First-principles data

[r2SCAN ΔSCF on r2SCAN+rVV10 geometries] α-cristobalite SiO2(101) with 4.9 single silanols per nm², surface O atom (bonded to H and Si, and to Hf of the adsorbate; 0.2 Å below the adsorbate-free surface's top heavy atom) beside the adsorbed product of the step In-O-H* + HfCl4 → In-O-HfCl3* + HCl (earlier: InMe3 binds at O-H and loses Me as CH4, then H2O replaces the grafted group's Me with OH, releasing CH4 (twice)), coverage 0.61 per nm² (remark: its lab check passed, but had no case like this; the product may have lower forms): oxygen 1s ionisation energy referred to the adsorbate-free surface's vacuum level after calibration against a single measured line = 539.60 eV, O 1s binding energy shift relative to the substrate peak = 1.62 eV, initial-state contribution to the O 1s core-level shift relative to the substrate peak = 1.67 eV, O 1s core-level shift from the substrate line (final-state part only) = -0.05 eV